Compound; Symmetry; System; Functional; Calculated electronic band gap [eV]
L12 Pd3Pt; -; -; GGA-PBE; 0.00
CGeSnV; Pmm2; in the GeSiCSn lattice; GGA-PBEsol; 0.00